Q: What does r2SCAN give for an In atom (bonded to 6 O; 3.20 Å from the defect) at interstitial H (charge +1; as a hydroxyl; nearest metals In at 2.5 Å, In at 2.6 Å, Ga at 2.6 Å, Zn at 2.7 Å and In at 2.7 Å) in amorphous In-Ga-Zn-O (In:Ga:Zn = 2:1:3) (remark: not checked against measurements; a learned potential made the glass; without the cell's charged background, about 0.2 eV higher per unit of positive charge; with the core hole its sign may differ)?
A: The In 1s binding energy shift in the initial-state approximation, relative to the In mean in the pristine film is -0.16 eV and the In 1s BE shift (initial state only, same atom, defective minus pristine) is 0.09 eV.

Q: What does transition-state theory with Eckart tunneling on PW6B95-D3(BJ)//ωB97X-D3(BJ) give for the homogeneous gas reaction Ga(CH3)3 + F → Ga(CH2)(CH3)2 + HF (abstraction by F) (remark: in ωB97M-V at 300 °C it's limited by collisions, so only an upper bound; overstated, as the saddle lies below the reactants; the pair may be trapped as a complex)?
A: The log10 k_HPL at 100 °C (k in cm³/molecule/s) is -9.3, the log10 k_HPL at 200 °C (k in cm³/molecule/s) is -9.2, the log10 k_HPL at 300 °C (k in cm³/molecule/s) is -9.2 and the log10 k_HPL at 400 °C (k in cm³/molecule/s) is -9.1.

Q: What does r2SCAN+rVV10 give for the band of the bend of OH bonded to Hf (mixed with the torsion of OH bonded to Si; one mode per cell) at the reacting site after the step Hf-O-H* + ZrCl4 → Hf-O-ZrCl3* + HCl (earlier: HfCl4 binds at O-H and loses Cl as HCl, then H2O replaces the grafted group's Cl with OH, releasing HCl (three times)) on α-cristobalite SiO2(101) with 4.9 single silanols per nm² (1.6 nm² cell) (remark: not checked against measurements; the product may have lower forms)?
A: The IR intensity per cell with the field normal to the surface is 9.0 km/mol.

Task: estimate the HSE06 result for Al on Zr's site next to Hf on Zr's site in monoclinic ZrO2 (P21/c) (charge 0, spin 1/2, about C1 symmetry, nucleus: O with 3 Zr at 2.03 to 2.18 Å, 2.97 Å from the atom with the most spin) (remark: a lower, rearranged state exists).
Answer: isotropic hyperfine parameter a for ¹⁷O -3.28 MHz, A_dip(¹⁷O) (A∥ = A_iso + 2A_dip) -3.57 MHz, ¹⁷O NQCC -0.92 MHz, EFG asymmetry parameter η 0.60, ∫(ρ↑ − ρ↓) dV over the atom's Voronoi cell 0.019 electrons and net s-electron spin within the atom's projector augmented-wave sphere 0.001 electrons

Task: estimate the ωB97X-D3(BJ) result for the transition state of the gas-phase protolysis SiF2(CH3)(N(CH3)2) + HF → SiF3N(CH3)2 + CH4 (singlet path).
Answer: magnitude of the imaginary wavenumber 926 cm-1, bond length d_Si–H of the additional bond between the two reacting species 1.81 Å, Mayer bond order (MBO) of the additional Si–H bond linking the reactants 0.14 and sum of Hirshfeld charges on the atoms of the first reactant 0.04 e

Task: estimate the PBEsol on r2SCAN geometries result for Mo diffusion via vacancies in ZrSi2 (Cmcm) (Zr-site substitution with a V_Zr partner, c < a < b setting) (remark: not checked against measurements).
Answer: solute–vacancy binding energy (positive = attractive) 0.37 eV

Task: estimate the HSE06 result for a substitutional N impurity at the O site neighboring a substitutional Li impurity at the Mg site in periclase (MgO) (charge -1, spin 1/2, about C4v symmetry, nucleus: N with 5 Mg at 2.10 to 2.14 Å and 1 Li at 2.23 Å, part of the defect and with the most spin).
Answer: principal component of A(¹⁴N) with the smallest absolute value -22.1 MHz, ¹⁴N HFC principal value Aii (second largest in magnitude) -22.1 MHz, principal ¹⁴N hyperfine coupling constant of largest magnitude 86.8 MHz and core contribution to A_iso(¹⁴N) -35.2 MHz

Task: estimate the r2SCAN+rVV10 result for WCl5 adsorbed on an amorphous Al2O3 surface carrying 7.2 F per nm² (molecularly adsorbed at 0.90 per nm²) (remark: not checked against measurements; partly dissociated, with a bond stretched by over 18%; one small patch, and a learned potential made the glass; the surface is metastable, as it has a lower form; a bond of the surface opens).
Answer: adsorption energy, defined as E(adsorbate/surface) − E(surface) − E(free adsorbate) -2.20 eV

Q: What does ωB97M-V/SMD//B3LYP-D4 give for the aqueous cleavage of the Si-O bond of Si(CH3)F2-OSiH3 (a cluster model of a low-k organosilicate) by HF with H3O⁺ (3 further explicit waters, etchant at 1 mol/L, its parts already together, associative path) (remark: this method missed its lab check)?
A: The Gibbs free energy of activation ΔG‡ at 25 °C for the greatest climb from the reactants or any previously reached minimum is 63.3 kJ mol⁻¹ and the decadic logarithm of the Eyring–Polanyi rate per bond in s⁻¹ at 25 °C with the pre-formed etchant complex at 1 mol dm⁻³ is 1.7.

Q: What does LAK on r2SCAN geometries give for an O atom (bonded to 3 Ga; 2.62 Å from the defect) at an O vacancy holding one H (charge -1; as H on metal; the missing O was bonded to 3 Ga; nearest metals Ga at 1.5 Å, Ga at 1.7 Å, Ga at 2.0 Å, Ga at 3.1 Å and Ga at 3.3 Å) in glassy Ga2O3 (remark: such values missed their lab check; a learned potential made the glass; metals trap two of the electrons)?
A: The ¹⁷O QCC (C_Q) is 6.11 MHz.

Q: What does rev-vdW-DF2 give for adsorbed SiH4 on the Si-terminated (111) surface of NiSi2 at a preadsorbed Si coverage of 15.6 atoms nm⁻² (simulation cell of 1.15 nm² in the surface plane)?
A: The d(Si–H) in the adsorbate is 1.49 Å.

Task: estimate the r2SCAN with a full core hole result for an O atom (neighbours Ga at 1.85 Å (which has 4 O), Ga at 1.85 Å (4 O), Zn at 2.21 Å (4 O), Zn at 2.36 Å (5 O)) in amorphous Ga-Zn oxide (Ga:Zn = 1:1) (defect-free, quenched sample 4, 1 eV broadening, energy scale calibrated to ZnO's measured peak) (remark: such values missed their lab check; a learned potential made the glass).
Answer: oxygen K-edge XAS onset (0.25 Mb cross-section threshold) 532.45 eV, centroid energy of the O K-edge absorption spectrum between 528 and 548 eV 538.66 eV, O K-edge XANES peak energy (peak 1 of 6) 533.9 eV, position of the 2nd of 6 oxygen K-edge absorption peaks 535.3 eV, energy of the 3rd of 6 peaks in the O K-edge XAS spectrum 536.9 eV and position of the 4th of 6 absorption peaks at the O K edge 538.4 eV

Q: What does r2SCAN on HSE06 geometries give for a Cu interstitial in c-Si (charge 0, spin 1/2, about Td symmetry, nucleus: Cu with 10 Si at 2.42 to 2.76 Å, part of the defect and with the most spin) (remark: not checked against measurements; probably depends on the cell's size)?
A: The ⁶³Cu NQCC (eQV_zz/h) is 0.00 MHz.

Task: estimate the optB86b-vdW on r2SCAN geometries result for Pd diffusion via vacancies in WC (P-6m2) (substitutional on the C site, paired with V_C) (remark: not checked against measurements; the host rearranges differently round the pair and the lone vacancy).
Answer: solute–vacancy binding energy (positive = attractive) 0.77 eV

Task: estimate the RPBE//r2SCAN+rVV10 result for the removal of one surface atom as CuF2(g) on Cu(100) slab, initially bare, with F surface coverage of 11.8 atoms per square nanometre (lateral cell area of 1.01 nm²) (remark: not checked against measurements; a rebuilt layer, which a real surface needn't reach; an upper bound).
Answer: minimum removal energy over the sites sampled, any ligands coming from the surface 1.23 eV

Task: estimate the HISS + one-dimensional multiphonon theory with HSE06 coupling result for a vacancy of Ti in anatase TiO2 (I41/amd) (net spin 1 μB at charge -3 and 0 μB at charge -4) (remark: one charge is never the lowest (negative U); such values missed their lab check badly, and real capture can be far faster).
Answer: direct nonradiative multiphonon electron capture cross section at T = 300 K, initial charge state -3 2.5e-20 cm²